[HSE06] Co6 Ir1 Ni5 [Cmmm], +3% [001] uniaxial strain: magnetic moment = 1.37 μB/atom
[PBEsol] Ca2 Cu3 Ge2 P2 Pd1 [C2]: density of states within about 0.2 eV of the Fermi level = 0.267 states/eV per atom
[r2SCAN] Ge1 Si2 [P6_222]: volume = 16.2 Å³/atom
[r2SCAN+rVV10] CS2 [Pnma]: formation energy = 0.21 eV/atom
[HSE06+D3(BJ)] C8H18N2O4 [C2/m] (remark: doubtful): hole mass (harmonic mean over directions) = 3.590 m_e
[GAM] H3 Np1 [P-3m1], (0001) in-plane biaxial strain of +3.6%, no out-of-plane cell relaxation: largest spin moment on one atom = 3.812 μB
[r2SCAN] t-HfO2, uniaxial strain ∥ [110]: +1.6%, transverse dimensions constant (remark: doubtful): hole mass (harmonic mean over directions) = 1.504 m_e
[PBEsol] InAl3PAs3 [Pmm2]: bulk modulus = 71 GPa
[HSE06] Cl1 O1 V1, freestanding sheet, biaxial in-plane strain ε = +4.8% (remark: doubtful: this k-mesh is coarse for a metal): electron affinity = 4.98 eV
[PBEsol] Cu4 Ga2 Sc1 V1 [P4/mmm] (remark: not the ground state): reflectance at 589 nm = 59.90 %, refractive index at 589 nm = 3.087, extinction coefficient at 589 nm = 3.753, refractive index at 193 nm = 1.161, extinction coefficient at 193 nm = 2.468
[HSE06] Ba1 Li4 Sb2 [R-3m], under +4.5% shear between [0001] and [11-20]: calculated band gap = 0.94 eV
[PBEsol] Hg1 La1 Pb1 [P6_3mc]: elastic constant C33 = 68.75 GPa, elastic constant C44 = 30.98 GPa, Poisson's ratio (Hill average) = 0.325, longitudinal speed of sound in a polycrystal = 2.777 km/s, transverse speed of sound in a polycrystal = 1.415 km/s, elastic Debye temperature = 155.7 K
[PET-OMAD-S (machine-learned potential)] VTaSi [I4/mmm]: volume = 15.3 Å³/atom
[PBEsol] Cl6 Mg1 Sn1 [R-3]: electron effective mass = 0.64 m_e
[PET-OMat-S (machine-learned potential)] Ag2 Gd1 In1 [Pm-3m]: bulk modulus = 65 GPa
[HSE06] MgGe2 [R-3m]: volume = 20.9 Å³/atom
[PBEsol] Hg1 Li2 S1 Se3 Si1 [Cm]: calculated smallest direct gap = 1.467 eV
[PBEsol] Co6 Pd1 Pt5 [Immm], (001) in-plane biaxial strain of +1.6%: volume = 13.1 Å³/atom
[MACE-MPA-0 (machine-learned potential)] In7 Sn2 [P-31m] (remark: without LO-TO splitting): highest zone-center phonon = 83 cm-1
[MACE-MPA-0 (machine-learned potential)] S1 Te2 Zn3 [P3m1]: volume = 26.6 Å³/atom
[PET-MAD-S 1.6 (machine-learned potential)] C1 Pb1 Si8 [R3m]: formation energy = 0.38 eV/atom
[PBEsol+DMFT] Sr2MnWO6 [P21/c], +1.6% biaxial strain in the (100) plane (remark: not the ground state): calculated band gap = 2.66 eV
[vdW-DF2] Br1 Ir1 Te1 [P3m1]: elastic constant C13 = 14.88 GPa, elastic constant C33 = 24.78 GPa, elastic constant C44 = 7.35 GPa, Poisson's ratio (Hill average) = 0.281
[PBEsol] Al1 Nb1 O6 Sr2 [P4/mmm]: calculated smallest direct gap = 1.105 eV